Simulation summary

Crystal, System, Method, Remark, "Integrated IR absorption intensity per cell, polarised along the surface normal [km/mol]"
"hydroxylated α-cristobalite SiO2(101) (single silanols, 4.9 OH/nm²)", "band of the symmetric C-H stretch of CH2 bonded to two C (one mode per cell) at the reacting site after the step Ru(chd)(CO)3 → Ru(chd)(CO)2* + CO (chd = 1,3-cyclohexadiene), 1.6 nm² cell", r2SCAN+rVV10, not checked against measurements; the product may have lower forms, 34